Calculations on the (H$_{\mathrm{i}}$ + Pt$_{\mathrm{Si}}$) complex in Si-I (Cs-symmetric defect, net charge 0) with PBEsol at r2SCAN's lattice yield a d(H–Pt) at the defect (64-atom host supercell, 1 k-point) of 1.637 Å.